Calculations on a P–F defect pair (PSi–FO) in zircon (ZrSiO4) (charge -1, spin 1/2, about C1 symmetry, nucleus: Zr with 1 F at 2.10 Å and 7 O at 2.17 to 2.33 Å, 3.47 Å from the atom with the most spin) with r²SCAN on HSE06 geometries (remark: this charge is never the stable one) yield a net unpaired spin inside the atomic Voronoi polyhedron of 0.263 electrons.
With r²SCAN ΔSCF on r²SCAN+rVV10 geometries, we obtain for a Hf atom (in C6H18HfN3; bonded to 3 N, and to Ta of the surface) of the adsorbed product of the step Hf(NMe2)4 → Hf(NMe2)3* + NMe2* on bare Ta(110) (coverage 0.81 per nm²) (remark: its lab check passed, but had no case like this; its calibration, in a metal, may not carry over; the product may have lower forms; less sure for a transition metal in a compound) a Hf 4f7/2 core-level binding energy relative to EF (calibrated against one experimental peak) of 14.88 eV.
Calculations on the reaction O-InEt2* + H2O → O-InEt(OH)* + C2H6 (co-reactant's ligand exchange; following O-H* + InEt3 → O-InEt2* + C2H6; the grafted In is bonded to one O and two OH of the surface) on hydroxylated β-Ga2O3(010) with 5.8 terminal and 5.8 bridging OH/nm² (1.37 nm² cell) with RPBE//r²SCAN+rVV10 (remark: not checked against measurements) yield a precursor-state adsorption energy before reaction (negative = bound) of -0.21 eV, a reaction energy from separated reactants to separated products of -1.26 eV, an energy of the separated products relative to the separated reactants, at the best site found of -1.99 eV, a reaction energy excluding product desorption (separated reactants to adsorbed products) of -1.05 eV and a desorption energy of the volatile product of -0.20 eV.
With ωB97X-D3(BJ), we obtain for the reactant complex of the gas-phase protolysis NbH3Cp2 + HI → NbH3CpI + CpH (singlet) a ΔS(298 K, 1 bar) relative to separated reactants of -134.2 J/(mol K) and a net charge of the first reactant fragment from Hirshfeld population analysis of 0.07 e.
With harmonic transition-state theory on RPBE//rev-vdW-DF2, we obtain for the reaction AlH3* + NiCl2* → AlH3Cl* + NiCl* on Al-terminated NiAl(100) a log10(kf/s⁻¹) at 200 °C, per site at unit coverages of 8.3, a log10(kf/s⁻¹) at 300 °C, per site at unit coverages of 9.2, a log10(kf/s⁻¹) at 400 °C, per site at unit coverages of 9.8 and a log10 of the reverse rate constant in s⁻¹ at 300 °C, per site at unit coverages of 6.6.
With r²SCAN, we obtain for S at an interstitial site (S_i) in trigonal Ni2Al3 [P-3m1] (most stable site, S takes a site of Ni and pushes that atom out, S next to 7 Al, host Ni displaced off the lattice sites) a lowest of the three local vibrational mode energies of S (host atoms fixed) of 22 meV, a S vibrational energy ħω (middle of three modes, frozen host lattice) of 22 meV and a highest vibrational mode energy ħω of S (host atoms fixed) of 41 meV.
With HSE06, we obtain for a N–Ge defect pair (NO–GeLa) in hexagonal lanthana [P-3m1] (charge +1, spin 1/2, on the O site with 4 La at a mean 2.39 Å, about C1 symmetry, nucleus: O with 5 La at 2.41 to 2.90 Å and 1 N at 2.75 Å, 2.75 Å from the atom with the most spin) (remark: this charge is never the stable one) a local p-channel spin population (PAW-sphere projection) of 0.100 electrons.
With binary-encounter-Bethe (BEB) theory on G0W0 levels//ωB97X-D3(BJ), we obtain for gaseous MoCl(NMe2) (name: chloro(dimethylamido)molybdenum) (remark: not checked against measurements) an electron-impact TICS at 50 eV of 17.7 Å², an electron-impact TICS at 70 eV of 18.4 Å², an electron-impact TICS at 100 eV of 17.7 Å², an electron-impact TICS at 200 eV of 13.8 Å², an electron-impact TICS at 500 eV of 8.03 Å² and an electron-impact TICS at 1000 eV of 4.85 Å².
With HSE06 on r²SCAN+rVV10 geometries, we obtain for Ce in place of Hf at the 180° domain wall on (100) in polar orthorhombic (Pca21) HfO2 (with the tetragonal pattern reversed and the polar layers in register, charge 0, defect at (0, 0, 0) of the non-polar parent's cell, one defect per 51 Å² of wall) (remark: not checked against measurements) a defect-to-DW binding energy (positive means attraction) of 0.265 eV and an abs(E_domain 1 − E_domain 2) of the defect of 0.003 eV.
With PBEsol on r²SCAN geometries, we obtain for Cr migration by the vacancy mechanism in MoP [P-6m2] (on Mo's site, paired with a vacancy of Mo) (remark: the same calculation in r2SCAN missed its lab check) a diffusion activation energy at constant vacancy concentration of 4.08 eV.
Calculations on a Cu–Ca defect pair (Cu_i–Ca_Hf) in monoclinic hafnia (in its lowest form at each charge) with HSE06 (remark: not checked against measurements) yield a lowest principal elastic dipole moment at charge +1 and EF = Ev (positive sign: defect expands the lattice) of 9.6 eV, a middle of the three eigenvalues of the elastic dipole P, charge state q = +1, Fermi level pinned at the VBM, P > 0 for expansion of 14.6 eV and a maximum principal elastic dipole, charge +1, EF − E_VBM = 0 (positive for expansion) of 20.9 eV.
Calculations on the ligand transfer F* + Hhfac → hfac* + HF, which hands hfac to a top Si atom (originally bonded to 3 N and 1 F) on β-Si3N4(0001) (θ_F = 6.0 nm⁻², θ_NH = 6.0 nm⁻²) (1.50 nm² cell) with transition-state theory on HSE06-D3(BJ)//r²SCAN+rVV10 (remark: r2SCAN+rVV10 missed its lab check on barriers) yield a log10 of the unimolecular rate constant in s⁻¹ at 150 °C, adsorbed state to transition state of -13.7, a log10 of the unimolecular rate constant in s⁻¹ at 250 °C, adsorbed state to transition state of -8.7 and a log10 of the unimolecular rate constant in s⁻¹ at 350 °C, adsorbed state to transition state of -5.3.